Computed values

non-crystalline Si₀.₇₄N₀.₀₆H₀.₂ (mass density 2.265 g cm⁻³)
functional: r2SCAN+rVV10
remark: a learned potential made the glass; this method failed its lab check; its conductivities tend to be low
κ_AF(600 K): 0.681 W/(m K)

non-crystalline Sb₅₁Se₂₆Ge₁₇Te₆
functional: r2SCAN+rVV10
remark: a learned potential made the glass; this method failed its lab check; its conductivities tend to be low
κ_AF(100 K): 0.159 W/(m K)
κ_AF(150 K): 0.166 W/(m K)
κ_AF(200 K): 0.169 W/(m K)
κ_AF(250 K): 0.170 W/(m K)
κ_AF(400 K): 0.172 W/(m K)
κ_AF(500 K): 0.172 W/(m K)

amorphous Al51Si49 oxynitride with 37% N
functional: r2SCAN+rVV10
remark: a learned potential made the glass; this method failed its lab check; its conductivities tend to be low
κ_AF(100 K): 0.492 W/(m K)
κ_AF(150 K): 0.769 W/(m K)
κ_AF(200 K): 0.978 W/(m K)
κ_AF(250 K): 1.13 W/(m K)
κ_AF(400 K): 1.40 W/(m K)
κ_AF(500 K): 1.50 W/(m K)

amorphous Si50Ca27Al23 oxide
functional: r2SCAN+rVV10
remark: a learned potential made the glass; this method failed its lab check; its conductivities tend to be low
κ_AF(600 K): 1.04 W/(m K)